Computed values

LAK on r²SCAN geometries gives BAs:Be (F-43m, N_Be = 5.7×10²⁰ cm⁻³, 1.56% of B sites) (periodic array of neutral dopants, at the undoped r2SCAN lattice, no spin-orbit coupling) (remark: not checked against measurements) a valence band maximum relative to the Fermi level of 0.242 eV and a CBM position above E_F of 1.906 eV. TASK on r²SCAN geometries gives ZnTe (F-43m) with Na on 1.56% of the Zn sites (2.8×10²⁰ cm⁻³) (periodic array of neutral dopants, at the undoped r2SCAN+rVV10 lattice, no spin-orbit coupling) (remark: not checked against measurements) a hole Fermi energy (E_v − E_F) with the acceptors replaced by host atoms and their holes compensated by jellium of 0.104 eV. TASK on r²SCAN geometries predicts that AlP (F-43m) at 6.25% Zn occupancy of the Al site (1.5×10²¹ Zn atoms per cm³) (periodic array of neutral dopants, at the undoped r2SCAN lattice, no spin-orbit coupling) (remark: not checked against measurements) has a valence band maximum relative to the Fermi level of 0.176 eV and a CBM position above E_F of 2.603 eV. HSE06 on r²SCAN geometries gives ZnSe (F-43m) at 6.25% Cu occupancy of the Zn site (1.4×10²¹ Cu atoms per cm³) (periodic array of neutral dopants, at the undoped r2SCAN lattice, no spin-orbit coupling) (remark: not checked against measurements) a hole Fermi energy (E_v − E_F) with the acceptors replaced by host atoms and their holes compensated by jellium of 0.238 eV. r2SCAN meta-GGA predicts that BAs (F-43m) with Mg on 1.56% of the B sites (5.7×10²⁰ cm⁻³) (periodic array of neutral dopants, at the undoped r2SCAN lattice, no spin-orbit coupling) (remark: not checked against measurements) has a hole Fermi energy (E_v − E_F) with the acceptors replaced by host atoms and their holes compensated by jellium of 0.252 eV. LAK on r²SCAN geometries predicts that AlP:Mg (F-43m, N_Mg = 7.6×10²⁰ cm⁻³, 3.12% of Al sites) (periodic array of neutral dopants, at the undoped r2SCAN lattice, no spin-orbit coupling) (remark: not checked against measurements) has a Fermi level depth below the valence band maximum (undoped host, rigid-band approximation, same hole concentration) of 0.129 eV and a D(E_F) for rigid bands of the pure host at matched hole density of 8.6e+21 per eV per cm³. TASK on r²SCAN geometries gives In-doped Si (Fd-3m, 3.9×10²⁰ cm⁻³, 0.781 at.% substitutional In) (periodic array of neutral dopants, at the undoped r2SCAN lattice, no spin-orbit coupling) (remark: not checked against measurements) a Fermi level depth below the valence band maximum (undoped host, rigid-band approximation, same hole concentration) of 0.187 eV and a D(E_F) for rigid bands of the pure host at matched hole density of 3.2e+21 per eV per cm³. HSE06 on r²SCAN geometries gives CdTe (F-43m) with Li on 3.12% of the Cd sites (4.5×10²⁰ cm⁻³) (periodic array of neutral dopants, at the undoped r2SCAN+rVV10 lattice, no spin-orbit coupling) (remark: not checked against measurements) a valence band maximum relative to the Fermi level of 0.129 eV and a CBM position above E_F of 1.720 eV.